First-principles data

compound, case, method, remark, result
vacuum-separated ZrO2 (001) slab containing 6 cation layers and constructed from the monoclinic structure (space group P21/c), adsorbate density 1 HF/27 Å² on each face, HSE06 on r2SCAN+rVV10 geometries, this method missed its lab check; sensitive to the arrangement of H; the k-mesh can miss a band edge, depth of the bulk valence band maximum below the average of the two surface vacuum levels 8.55 eV
unsupported 5-cation-layer Hf0.5Zr0.5O2 (101) slab cleaved from the tetragonal P42/nmc phase, "indices in the a, b, c = 3.6, 3.6, 5.2 Å setting, Hf/Zr alternating plane by plane, after adsorption of 3 H2O per side per 45 Å² cell", r2SCAN+rVV10, the same calculation in HSE06 missed its lab check; it may have no barrier to the lower form; sensitive to the arrangement of H; only metastable; the k-mesh can miss a band edge, bulk-based ionization potential (IP) of the surface with higher E_vac 6.51 eV; depth of the bulk valence band maximum below the lower of the two surface vacuum levels 6.22 eV
a free-standing (010) film of 6 cation layers cut from antipolar orthorhombic (Pbca) HfO2, "indexed on a 10.0 × 5.2 × 5.0 Å cell, at -1.5% biaxial strain, bare", r2SCAN+rVV10, the same calculation in HSE06 missed its lab check; the k-mesh can miss a band edge, depth of the bulk valence band maximum below the average of the two surface vacuum levels 8.53 eV